Relaxed structures from a DFT study of interstitial H near the interface of HfO2/SiO2 on Si0.75Ge0.25(001) strained to Si

They can include metastable forms and reference structures, such as a clean host or a free molecule. Learned potentials proposed many of the starting structures, and made any amorphous part.

A periodic cell (Ge22H5Hf33O130Si100, net moment 1 μB), relaxed in r2SCAN:
290
Lattice="10.8885 0 0 0 10.8885 0 1.0626 -0.3853 38.1647" pbc="T T T"
O 2.792 2.814 0.073
O 8.254 8.187 0.109
Si 4.008 3.9 0.213
Si 9.434 9.307 0.183
Si 4.006 9.431 0.246
Si 1.554 1.786 0.322
Si 1.95 7.092 0.288
Si 7.162 7.019 0.381
Si 7.463 1.842 0.477
Si 9.094 3.616 0.464
Ge 2.779 0.096 1.524
Si 0.191 8.174 1.483
Si 8.473 0.093 1.617
Si 5.631 2.813 1.591
Si 3.029 5.549 1.625
Ge 5.528 8.221 1.586
Ge 10.903 2.798 1.741
Ge 8.255 5.432 1.715
Si 4.237 1.422 2.915
Si 9.748 6.839 2.942
Si 1.46 9.569 2.946
Ge 6.951 9.664 2.922
Ge 1.498 4.263 2.966
Si 6.86 4.141 3.112
Si 4.283 6.86 3.087
Si 9.711 1.344 3.155
Si 5.552 0.086 4.339
Ge 2.866 2.786 4.321
Si 2.85 8.249 4.342
Ge 8.326 8.216 4.303
Si 0.198 0.004 4.445
Si 8.285 2.763 4.402
Si 0.141 5.556 4.405
Si 5.592 5.525 4.488
Si 6.907 1.416 5.717
Si 4.187 4.157 5.744
Si 9.669 4.153 5.749
Si 1.498 6.905 5.723
Si 4.218 9.604 5.735
Si 9.656 9.575 5.728
Si 1.522 1.427 5.771
Si 6.974 6.897 5.788
Si 2.895 0.1 7.126
Ge 8.284 0.061 7.103
Ge 5.535 2.765 7.098
Si 11.03 2.792 7.128
Ge 2.833 5.529 7.123
Si 8.34 5.54 7.125
Ge 10.973 8.195 7.114
Si 5.583 8.254 7.133
Si 9.653 1.444 8.488
Si 1.47 4.166 8.523
Ge 6.913 4.192 8.468
Si 4.23 6.877 8.5
Ge 1.456 9.635 8.462
Si 6.93 9.601 8.528
Si 4.214 1.432 8.55
Si 9.647 6.854 8.568
Si 5.61 0.098 9.899
Si 10.955 0.07 9.857
Ge 8.277 2.803 9.887
Si 2.872 2.851 9.875
Si 5.546 5.514 9.885
Si 11.017 5.506 9.927
Ge 2.82 8.226 9.861
Si 8.279 8.242 9.903
Si 1.46 1.459 11.097
Si 6.903 6.858 11.221
Si 4.217 9.612 11.162
Si 6.918 1.469 11.328
Si 4.228 4.182 11.329
Si 9.622 4.18 11.269
Si 1.468 6.874 11.305
Si 9.621 9.612 11.294
Ge 2.864 0.153 12.451
Ge 10.969 2.707 12.534
Ge 5.462 8.171 12.562
Si 8.267 0.101 12.674
Si 2.878 5.583 12.682
Ge 8.261 5.554 12.681
Si 11.002 8.258 12.661
Si 5.59 2.831 12.754
Ge 1.467 4.131 13.887
Si 1.563 9.661 13.852
Ge 6.723 9.678 13.914
Si 4.182 1.399 14.001
Si 9.684 1.356 14.059
Si 9.642 6.95 14.077
Si 6.935 4.198 14.177
Si 4.145 6.945 14.163
Si 2.565 2.542 15.21
Si 10.824 5.294 15.218
Si 0.473 0.215 15.313
Si 8.654 3.019 15.323
Si 3.185 8.821 15.305
Si 4.958 10.48 15.291
Si 5.839 5.919 15.439
O 6.903 7.128 15.745
O 1.479 1.436 15.75
O 9.732 4.18 15.797
Si 8.346 7.892 15.829
H 8.227 9.368 15.822
H 0.702 5.896 16.331
O 3.142 3.259 16.549
H 5.381 -0.03 16.671
O 8.208 2.197 16.668
O 11.147 10.261 16.72
O 2.433 8.679 16.788
O 5.263 5.487 16.906
O 8.89 7.604 17.332
Si 1.251 9.374 17.68
Si 2.748 3.293 18.117
O 6.632 3.602 18.099
Si 7.963 2.685 18.193
O 1.219 3.834 18.285
Si 5.443 4.678 18.285
O 10.331 5.781 18.377
O 11.232 8.251 18.406
Si 9.917 7.322 18.523
O 2.864 1.817 18.744
O 9.374 3.351 18.686
O 3.97 4.165 18.756
O 1.956 10.256 18.839
Si 10.685 4.312 18.925
O 7.514 1.467 19.139
O 6.009 5.595 19.496
Si 2.161 0.729 19.696
O 9.122 7.589 19.93
O 0.69 1.324 20.091
O 6.801 10.008 20.165
Si 7.644 0.501 20.423
O 10.886 4.487 20.507
O 9.252 0.244 20.58
O 3.02 0.5 21.041
Si 6.456 5.154 20.994
Si 10.503 1.009 21.236
O 7.909 4.497 21.241
Si 9.273 7.917 21.503
Hf 6.085 8.746 21.487
O 5.351 4.115 21.61
O 6.46 6.608 21.729
O 7.187 1.146 21.826
O 3.308 5.704 21.841
O 10.402 8.931 21.835
O 10.078 2.344 22.13
Hf 9.768 4.389 22.057
O 4.231 8.17 22.059
O 2.915 3.083 22.322
O 1.621 7.664 22.312
O 7.917 8.501 22.289
Si 3.947 4.309 22.362
O 9.418 6.516 22.362
O 11.18 0.246 22.499
Si 3.08 7.137 22.542
O 5.485 10.21 22.747
Hf 3.199 0.99 22.952
Hf 0.778 9.195 23.319
O 11.344 4.763 23.351
O 2.674 9.905 23.462
Hf 7.625 6.577 23.559
Hf 6.647 0.795 23.707
O 4.962 1.892 23.741
O 1.66 1.776 23.928
O 3.893 4.534 24.024
O 6.515 4.941 24.008
Hf 10.5 1.488 24.141
O 8.467 1.922 24.208
O 8.906 4.797 24.171
O 3.401 7.151 24.219
O 5.93 7.555 24.252
Hf 4.506 9.141 24.303
Hf 1.901 3.785 24.367
O 11.526 7.779 24.836
Hf 10.477 5.992 24.918
O 10.691 10.543 24.902
O 8.782 7.412 24.991
O 6.27 10.101 25.069
O 3.763 0.294 25.237
Hf 7.548 3.545 25.208
Hf 5.079 5.86 25.169
O 11.049 3.017 25.441
O 6.621 1.619 25.724
O 1.425 5.433 25.659
Hf 4.582 2.146 25.885
O 2.765 2.969 26.092
O 5.628 3.957 26.122
Hf 2.205 7.272 26.192
O 3.758 8.73 26.201
O 6.744 6.22 26.502
O 3.804 5.976 26.69
O 8.64 9.728 26.702
O 9.838 5.951 26.795
Hf 6.861 10.604 26.935
O 1.49 0.729 27.019
Hf 8.336 7.544 26.974
O 1.321 9.075 27.042
Hf 10.56 10.373 26.965
O 8.035 3.713 27.097
Hf 3.058 10.432 27.074
O 9.955 1.404 27.206
Hf 0.976 2.668 27.339
O 4.723 0.858 27.53
O 6.523 8.777 27.73
Hf 6.545 4.875 28.076
O 1.99 6.866 28.25
O 10.011 7.908 28.196
O 7.297 1.089 28.373
O 10.425 3.865 28.38
O 2.269 3.751 28.499
Hf 8.913 2.447 28.555
O 4.931 3.644 28.645
Hf 3.419 5.424 28.675
O 8.061 6.131 28.727
Hf 9.993 5.807 28.925
O 5.259 6.353 29.027
O 2.803 9.684 29.038
O 10.652 10.294 29.044
Hf 0.871 8.47 29.15
Hf 5.621 1.843 29.375
O 0.946 1.822 29.514
O 7.326 3.422 29.575
Hf 5.78 8.297 29.557
O 5.433 10.455 29.837
O 3.749 1.475 30.066
O 11.103 6.896 30.285
Hf 2.371 2.93 30.375
O 9.306 1.845 30.453
O 7.401 8.178 30.524
O 2.921 5.078 30.556
Hf 3.627 10.333 30.691
Hf 10.919 0.449 30.758
O 9.551 4.638 30.891
O 4.415 8.438 31.057
O 0.941 9.326 31.057
O 5.862 2.474 31.406
Hf 7.944 3.21 31.564
O 1.962 0.827 31.765
O 1.059 3.654 31.819
Si 10.583 4.475 32.114
Si 7.721 8.366 32.096
O 3.503 3.343 32.241
O 7.073 4.898 32.216
Hf 11.172 7.834 32.303
O 9.89 0.053 32.446
O 2.396 7.181 32.425
O 9.179 7.797 32.361
O 7.473 9.911 32.479
Hf 2.518 5.152 32.626
Si 4.84 2.571 32.676
O 7.811 1.667 32.788
O 11.239 5.78 32.79
O 6.499 7.555 32.9
O 3.222 9.809 32.868
Si 8.415 0.209 33.086
O 4.273 1.087 33.054
O 4.719 5.91 33.094
Hf 4.058 7.921 33.122
Si 2.759 0.447 33.156
O 9.74 3.563 33.203
Si 6.369 5.903 33.231
O 5.441 3.307 34.002
O 11.193 8.712 34.081
O 1.918 0.759 34.462
O 2.43 5.168 34.588
O 7.177 5.807 34.645
O 8.253 0.04 34.71
Si 9.959 3.417 34.866
O 3.411 7.579 34.976
O 11.487 2.869 35.192
O 8.763 2.493 35.403
O 9.625 4.9 35.403
O 9.246 7.456 35.378
O 3.469 2.53 35.469
Si 5.095 2.788 35.526
Si 10.742 8.131 35.509
Si 1.936 1.952 35.571
Si 8.477 6.047 35.598
Si 2.422 6.427 35.599
Si 7.781 1.225 35.703
O 6.169 1.551 35.66
O 11.804 6.968 35.873
O 10.788 9.214 36.75
O 5.42 3.793 36.77
O 1.824 1.274 37.036
O 2.814 5.858 37.074
O 7.852 5.984 37.095
O 8.093 0.772 37.211
H 5.711 9.62 37.199
H 10.661 3.664 37.312
O 3.942 7.955 37.947

A periodic cell (Ge22H5Hf33O130Si100, charge +1), relaxed in r2SCAN:
290
Lattice="10.8885 0 0 0 10.8885 0 1.0626 -0.3853 38.1647" pbc="T T T"
O 2.843 2.77 0.087
O 8.311 8.14 0.137
Si 4.051 3.866 0.222
Si 9.478 9.274 0.203
Si 1.594 1.753 0.324
Si 2 7.06 0.293
Si 4.069 9.394 0.277
Si 7.207 6.983 0.401
Si 7.505 1.806 0.484
Si 9.144 3.577 0.484
Ge 2.826 0.06 1.539
Si 0.244 8.14 1.499
Si 8.516 0.056 1.634
Si 5.678 2.776 1.606
Si 3.072 5.51 1.638
Ge 5.587 8.183 1.626
Ge 8.303 5.392 1.734
Ge 0.066 2.757 1.762
Si 4.293 1.378 2.934
Ge 1.556 4.215 2.992
Si 9.808 6.792 2.96
Si 1.519 9.525 2.967
Ge 7.018 9.617 2.964
Si 6.915 4.093 3.133
Si 4.335 6.811 3.108
Si 9.765 1.297 3.174
Ge 8.4 8.163 4.342
Si 5.611 0.043 4.369
Ge 2.93 2.739 4.351
Si 8.344 2.715 4.425
Si 0.201 5.509 4.432
Si 2.91 8.203 4.366
Si 0.257 -0.043 4.466
Si 5.649 5.475 4.511
Si 1.587 1.371 5.798
Si 6.973 1.368 5.75
Si 4.255 4.107 5.78
Si 9.732 4.098 5.776
Si 7.04 6.833 5.819
Si 1.564 6.856 5.752
Si 9.738 9.521 5.77
Si 4.283 9.551 5.764
Ge 8.352 0.002 7.133
Ge 5.607 2.719 7.139
Si 2.962 0.045 7.16
Si 0.206 2.734 7.154
Ge 2.902 5.483 7.157
Si 8.407 5.475 7.166
Ge 11.065 8.149 7.166
Si 5.653 8.195 7.16
Si 9.732 1.37 8.519
Si 1.538 4.107 8.544
Ge 6.994 4.123 8.533
Si 4.312 6.821 8.54
Ge 1.565 9.57 8.536
Si 4.287 1.373 8.581
Si 9.72 6.8 8.595
Si 7.004 9.534 8.558
Si 5.682 0.027 9.926
Si 11.029 0.002 9.906
Ge 8.352 2.7 9.94
Si 2.941 2.794 9.898
Si 5.626 5.467 9.941
Si 11.091 5.45 9.947
Ge 2.956 8.175 9.949
Si 8.354 8.179 9.941
Si 1.548 1.392 11.129
Si 9.693 4.112 11.278
Si 1.557 6.808 11.325
Si 6.976 6.826 11.29
Si 9.691 9.538 11.346
Si 4.365 9.562 11.283
Si 6.995 1.343 11.384
Si 4.3 4.115 11.354
Ge 2.949 0.103 12.507
Ge 11.066 2.676 12.54
Si 2.97 5.536 12.703
Ge 8.333 5.473 12.697
Ge 5.67 8.19 12.745
Si 11.088 8.177 12.682
Si 8.316 -0.038 12.784
Si 5.643 2.716 12.752
Ge 1.564 4.076 13.901
Si 1.637 9.593 13.878
Si 9.775 1.291 14.037
Si 4.275 1.324 14.077
Si 9.738 6.848 14.086
Si 6.935 4.111 14.155
Si 4.223 6.918 14.186
Ge 7.026 9.516 14.353
Si 2.643 2.503 15.24
Si 8.728 3.009 15.196
Si 10.917 5.216 15.243
Si 0.556 0.173 15.312
Si 3.243 8.77 15.365
Si 5.043 10.414 15.405
Si 5.822 5.779 15.457
Si 8.251 7.83 15.635
O 1.557 1.387 15.754
O 9.796 4.087 15.802
O 7.064 6.743 15.9
H 0.778 5.805 16.369
O 3.084 3.296 16.587
H 8.485 1.19 16.697
O 8.209 2.12 16.698
O 11.169 10.265 16.728
H 5.288 -0.036 16.812
O 2.452 8.657 16.829
O 5.096 5.431 16.877
O 8.896 8.077 17.131
Si 1.265 9.372 17.7
O 6.543 3.603 17.947
Si 2.622 3.366 18.135
O 1.106 3.992 18.247
O 10.043 5.912 18.175
Si 7.872 2.781 18.279
Si 5.333 4.671 18.27
Si 9.78 7.503 18.379
O 11.208 8.258 18.39
O 9.281 3.466 18.62
O 2.691 1.889 18.752
O 3.876 4.182 18.8
Si 10.555 4.516 18.837
O 1.957 10.268 18.849
O 7.441 1.526 19.144
O 5.989 5.555 19.445
Si 2.073 0.753 19.709
O 8.989 7.744 19.795
O 0.571 1.282 20.061
O 6.669 10.083 20.142
Si 7.532 0.543 20.448
O 10.745 4.73 20.404
O 9.134 0.279 20.573
O 2.937 0.562 21.049
Si 6.411 5.183 20.975
Si 10.394 1.038 21.23
O 7.85 4.495 21.19
Si 9.194 7.993 21.394
Hf 5.999 8.802 21.487
O 5.297 4.158 21.592
O 6.415 6.658 21.662
O 10.377 8.946 21.735
O 7.082 1.223 21.821
O 3.258 5.749 21.816
Hf 9.721 4.463 22.022
O 4.152 8.218 22.002
O 10.031 2.42 22.064
O 9.309 6.574 22.229
O 7.864 8.586 22.224
O 2.871 3.13 22.325
O 1.555 7.69 22.304
Si 3.899 4.361 22.353
O 11.027 0.271 22.506
Si 3.021 7.18 22.52
O 5.395 10.278 22.744
Hf 3.162 1.029 22.968
O 11.304 4.814 23.308
Hf 0.699 9.222 23.287
O 2.589 9.944 23.447
Hf 7.59 6.655 23.515
Hf 6.586 0.844 23.723
O 4.916 1.958 23.757
O 1.591 1.807 23.888
O 3.847 4.602 24.007
O 6.483 5.016 23.966
Hf 10.44 1.527 24.142
O 8.87 4.861 24.104
O 8.414 1.977 24.169
O 3.359 7.211 24.194
O 5.884 7.626 24.188
Hf 1.855 3.822 24.34
Hf 4.437 9.198 24.302
O 11.474 7.816 24.818
Hf 10.44 6.023 24.911
O 10.645 10.587 24.899
O 8.751 7.453 24.956
Hf 5.046 5.921 25.139
O 6.222 10.144 25.063
O 3.719 0.332 25.211
Hf 7.505 3.605 25.173
O 11.007 3.072 25.42
O 1.393 5.472 25.631
O 6.591 1.666 25.716
Hf 4.551 2.193 25.9
O 2.725 3.001 26.056
O 5.593 4.008 26.071
Hf 2.165 7.309 26.176
O 3.723 8.767 26.195
O 6.713 6.261 26.469
O 3.771 6.019 26.663
O 8.604 9.763 26.688
O 9.799 5.983 26.777
Hf 6.817 -0.26 26.937
O 1.459 0.767 27.005
Hf 8.305 7.581 26.957
O 1.285 9.109 27.029
Hf 10.523 10.409 26.959
O 8.003 3.749 27.06
Hf 3.018 10.464 27.073
O 9.927 1.445 27.184
Hf 0.943 2.706 27.326
O 4.699 0.867 27.511
O 6.504 8.793 27.719
Hf 6.517 4.907 28.048
O 1.955 6.894 28.231
O 9.977 7.936 28.185
O 7.274 1.121 28.356
O 10.395 3.903 28.363
Hf 8.882 2.484 28.539
O 2.251 3.776 28.477
O 4.916 3.643 28.585
Hf 3.383 5.459 28.652
O 8.025 6.167 28.704
Hf 9.958 5.841 28.922
O 5.231 6.368 29.003
O 2.77 9.715 29.029
O 10.624 10.325 29.035
Hf 0.838 8.501 29.143
Hf 5.606 1.871 29.367
O 0.927 1.856 29.5
O 7.305 3.463 29.558
Hf 5.771 8.308 29.554
O 5.418 10.466 29.812
O 3.736 1.496 30.051
O 11.077 6.923 30.274
O 9.283 1.873 30.431
Hf 2.359 2.954 30.362
O 2.916 5.096 30.536
O 7.387 8.185 30.529
Hf 10.903 0.479 30.748
Hf 3.618 10.351 30.68
O 9.539 4.662 30.89
O 4.404 8.455 31.044
O 0.916 9.351 31.048
O 5.852 2.5 31.393
Hf 7.931 3.236 31.555
O 1.95 0.849 31.754
O 1.054 3.68 31.805
Si 10.576 4.496 32.111
Si 7.712 8.391 32.099
O 3.499 3.365 32.23
O 7.072 4.92 32.225
Hf 11.164 7.858 32.306
O 9.881 0.084 32.434
O 2.393 7.201 32.417
O 9.172 7.829 32.366
O 7.462 9.94 32.463
Hf 2.515 5.173 32.617
Si 4.833 2.59 32.67
O 7.803 1.694 32.782
O 11.234 5.803 32.782
O 6.496 7.58 32.912
O 3.212 9.826 32.852
O 4.266 1.103 33.034
Si 8.405 0.234 33.076
Si 2.751 0.465 33.144
O 4.72 5.931 33.094
Hf 4.053 7.939 33.121
O 9.749 3.576 33.204
Si 6.37 5.926 33.243
O 5.44 3.311 34.002
O 11.197 8.713 34.094
O 1.924 0.771 34.46
O 2.434 5.175 34.578
O 8.258 0.05 34.699
O 7.18 5.825 34.656
Si 9.972 3.422 34.868
O 3.412 7.589 34.975
O 11.5 2.874 35.203
O 8.781 2.494 35.409
O 9.634 4.902 35.411
O 9.255 7.458 35.398
O 3.483 2.534 35.479
Si 5.11 2.787 35.528
Si 10.754 8.125 35.522
Si 1.95 1.955 35.578
Si 8.485 6.047 35.61
Si 2.433 6.427 35.599
Si 7.799 1.226 35.707
O 6.187 1.553 35.664
O 11.816 6.96 35.884
O 5.443 3.781 36.782
O 10.813 9.2 36.772
O 1.852 1.267 37.044
O 2.842 5.852 37.069
O 7.873 5.97 37.114
O 8.121 0.762 37.213
H 5.786 9.583 37.237
H 10.709 3.633 37.334
O 4.015 7.911 37.971

A periodic cell (Ge22H5Hf33O130Si100, charge -1), relaxed in r2SCAN:
290
Lattice="10.8885 0 0 0 10.8885 0 1.0626 -0.3853 38.1647" pbc="T T T"
O 2.815 2.777 0.067
O 8.281 8.147 0.109
Si 4.024 3.87 0.227
Si 9.45 9.278 0.2
Si 1.571 1.757 0.331
Si 1.97 7.064 0.298
Si 4.034 9.398 0.27
Si 7.179 6.991 0.398
Si 7.476 1.809 0.49
Si 9.112 3.579 0.481
Ge 2.797 0.063 1.538
Si 0.212 8.143 1.497
Si 8.486 0.058 1.633
Si 5.648 2.78 1.606
Si 3.043 5.515 1.639
Ge 5.554 8.19 1.616
Ge 8.273 5.398 1.727
Ge 10.925 2.764 1.758
Si 4.26 1.385 2.933
Ge 1.523 4.222 2.99
Si 9.773 6.799 2.956
Si 1.484 9.532 2.965
Ge 6.981 9.624 2.958
Si 6.883 4.103 3.129
Si 4.304 6.82 3.105
Si 9.734 1.305 3.17
Ge 2.894 2.745 4.347
Ge 8.361 8.169 4.333
Si 5.575 0.05 4.364
Si 8.31 2.723 4.421
Si 0.165 5.517 4.426
Si 2.875 8.21 4.363
Si 0.22 -0.036 4.464
Si 5.616 5.484 4.507
Si 6.933 1.379 5.743
Si 1.525 6.865 5.747
Si 1.549 1.38 5.794
Si 4.218 4.117 5.771
Si 9.696 4.108 5.772
Si 7.005 6.846 5.815
Si 9.692 9.529 5.76
Si 4.245 9.562 5.761
Ge 8.308 0.011 7.126
Ge 5.567 2.729 7.132
Ge 2.862 5.489 7.147
Si 2.922 0.056 7.157
Si 11.057 2.743 7.151
Si 8.37 5.487 7.161
Si 5.617 8.209 7.154
Ge 11.016 8.157 7.153
Si 9.688 1.38 8.508
Si 1.502 4.116 8.542
Ge 6.952 4.136 8.521
Si 4.27 6.832 8.523
Ge 1.506 9.585 8.516
Si 4.247 1.387 8.579
Si 9.68 6.811 8.596
Si 6.959 9.551 8.559
Si 5.637 0.049 9.931
Si 10.979 0.013 9.898
Ge 8.311 2.714 9.923
Si 2.902 2.804 9.902
Si 5.583 5.482 9.922
Si 11.057 5.458 9.945
Ge 2.897 8.187 9.91
Si 8.311 8.196 9.938
Si 1.491 1.407 11.125
Si 4.282 9.571 11.244
Si 9.654 4.117 11.264
Si 1.526 6.827 11.315
Si 6.924 6.837 11.272
Si 9.643 9.561 11.348
Si 6.96 1.373 11.384
Si 4.267 4.134 11.351
Ge 2.879 0.101 12.501
Ge 10.995 2.663 12.547
Ge 8.296 5.481 12.661
Si 2.942 5.555 12.704
Ge 5.578 8.207 12.685
Si 11.041 8.178 12.667
Si 8.259 -0.015 12.784
Si 5.625 2.766 12.763
Ge 1.508 4.1 13.867
Si 1.564 9.598 13.892
Si 4.226 1.347 14.033
Si 9.659 6.87 14.045
Si 9.709 1.31 14.067
Si 6.957 4.15 14.165
Si 4.213 6.924 14.194
Ge 6.926 9.489 14.262
Si 2.596 2.522 15.191
Si 10.853 5.249 15.193
Si 0.482 0.186 15.336
Si 8.679 2.988 15.305
Si 3.208 8.784 15.339
Si 4.995 10.432 15.334
Si 5.931 5.898 15.452
H 9.359 9.287 15.491
Si 8.402 8.082 15.624
O 1.512 1.415 15.707
O 9.786 4.116 15.793
O 7.113 6.932 15.8
H 0.738 5.855 16.3
O 3.091 3.291 16.542
H 5.26 -0.028 16.741
O 8.175 2.211 16.662
O 2.449 8.655 16.83
O 11.23 10.348 16.81
O 5.231 5.476 16.882
O 8.797 7.932 17.271
Si 1.276 9.373 17.714
Si 2.66 3.357 18.092
O 6.544 3.579 18.114
Si 7.911 2.715 18.169
O 10.133 5.88 18.243
O 1.137 3.94 18.253
Si 5.378 4.686 18.265
Si 9.797 7.46 18.41
O 11.207 8.269 18.413
O 2.759 1.878 18.728
O 9.297 3.427 18.674
O 3.89 4.212 18.751
Si 10.577 4.446 18.832
O 2.002 10.23 18.897
O 7.506 1.492 19.132
O 5.96 5.6 19.482
Si 2.127 0.751 19.678
O 9.056 7.67 19.882
O 0.636 1.301 20.064
O 6.742 10.053 20.16
Si 7.597 0.538 20.414
O 10.793 4.653 20.421
O 9.194 0.253 20.616
O 2.993 0.581 21.035
Si 6.41 5.174 20.974
Si 10.46 1.029 21.22
O 7.861 4.528 21.256
Si 9.231 7.957 21.452
Hf 6.047 8.771 21.46
O 5.311 4.136 21.609
O 6.405 6.632 21.712
O 7.129 1.196 21.812
O 3.278 5.743 21.837
O 10.361 8.957 21.835
Hf 9.747 4.441 21.997
O 10.067 2.392 22.092
O 4.195 8.211 22.079
O 2.866 3.132 22.336
O 9.376 6.554 22.321
O 1.585 7.697 22.313
O 7.873 8.528 22.262
Si 3.913 4.347 22.358
O 11.138 0.28 22.495
Si 3.044 7.171 22.542
O 5.457 10.237 22.737
Hf 3.165 1.025 22.941
O 11.313 4.794 23.328
Hf 0.738 9.229 23.308
Hf 7.596 6.6 23.521
O 2.637 9.944 23.457
Hf 6.611 0.828 23.688
O 4.926 1.925 23.739
O 1.626 1.806 23.925
O 3.865 4.573 24.021
O 6.486 4.969 24.004
Hf 10.468 1.527 24.117
O 8.438 1.955 24.186
O 8.877 4.834 24.15
O 3.365 7.181 24.219
O 5.902 7.578 24.246
Hf 1.87 3.816 24.349
Hf 4.479 9.166 24.284
O 11.49 7.814 24.832
Hf 10.447 6.021 24.896
O 10.661 10.586 24.896
O 8.745 7.434 24.971
O 6.244 10.127 25.058
O 3.739 0.321 25.241
Hf 7.527 3.578 25.191
Hf 5.056 5.893 25.163
O 11.019 3.05 25.432
O 1.394 5.464 25.642
O 6.598 1.648 25.711
Hf 4.558 2.174 25.878
O 2.739 2.998 26.079
O 5.607 3.985 26.12
Hf 2.176 7.3 26.179
O 3.733 8.755 26.193
O 6.717 6.248 26.504
O 3.774 6.001 26.683
O 8.623 9.75 26.692
O 9.81 5.978 26.779
Hf 6.842 -0.26 26.918
O 1.473 0.755 27.018
Hf 8.314 7.564 26.956
O 1.298 9.102 27.038
Hf 10.542 10.402 26.952
O 8.013 3.735 27.085
Hf 3.042 10.456 27.067
O 9.939 1.431 27.204
Hf 0.955 2.694 27.322
O 4.706 0.882 27.526
O 6.503 8.806 27.724
Hf 6.524 4.893 28.067
O 1.962 6.888 28.242
O 9.988 7.927 28.191
O 7.279 1.113 28.361
O 10.406 3.891 28.37
Hf 8.893 2.473 28.547
O 2.248 3.774 28.49
O 4.911 3.662 28.643
Hf 3.395 5.451 28.665
O 8.04 6.148 28.722
Hf 9.972 5.832 28.914
O 5.236 6.375 29.02
O 2.786 9.701 29.035
O 10.633 10.315 29.038
Hf 0.848 8.491 29.143
Hf 5.606 1.861 29.369
O 0.931 1.846 29.513
Hf 5.766 8.316 29.55
O 7.308 3.442 29.572
O 5.419 10.474 29.834
O 3.733 1.491 30.061
O 11.082 6.915 30.28
O 9.288 1.861 30.444
Hf 2.361 2.951 30.365
O 2.906 5.097 30.549
O 7.385 8.188 30.523
Hf 10.905 0.469 30.749
Hf 3.613 10.348 30.688
O 9.54 4.648 30.894
O 4.406 8.454 31.054
O 0.922 9.341 31.052
O 5.851 2.486 31.403
Hf 7.932 3.223 31.559
O 1.95 0.836 31.762
O 1.052 3.667 31.816
Si 10.574 4.484 32.115
Si 7.709 8.381 32.093
O 3.497 3.359 32.234
O 7.066 4.91 32.22
Hf 11.162 7.848 32.303
O 9.88 0.069 32.439
O 2.387 7.194 32.421
O 9.168 7.815 32.357
O 7.462 9.927 32.469
Hf 2.509 5.164 32.622
Si 4.83 2.583 32.675
O 7.803 1.68 32.785
O 11.23 5.792 32.785
O 6.494 7.569 32.905
O 3.21 9.818 32.866
O 4.261 1.097 33.044
Si 8.406 0.222 33.081
O 4.716 5.923 33.092
Hf 4.048 7.931 33.122
Si 2.746 0.457 33.153
O 9.741 3.569 33.207
Si 6.365 5.916 33.237
O 5.434 3.308 34.005
O 11.184 8.712 34.087
O 1.912 0.764 34.462
O 2.431 5.171 34.581
O 7.173 5.816 34.649
O 8.25 0.043 34.703
Si 9.96 3.417 34.873
O 3.406 7.582 34.974
O 11.49 2.87 35.196
O 8.766 2.489 35.403
O 9.622 4.898 35.408
O 9.243 7.453 35.382
O 3.47 2.528 35.469
Si 5.097 2.785 35.532
Si 10.74 8.126 35.517
Si 1.938 1.949 35.582
Si 8.473 6.045 35.61
Si 2.423 6.424 35.602
Si 7.785 1.22 35.71
O 6.172 1.547 35.656
O 11.803 6.958 35.866
O 5.427 3.78 36.779
O 10.796 9.2 36.763
O 1.834 1.262 37.04
O 2.82 5.85 37.071
O 7.852 5.973 37.104
O 8.102 0.759 37.211
H 5.742 9.586 37.223
H 10.668 3.62 37.322
O 3.979 7.916 37.956
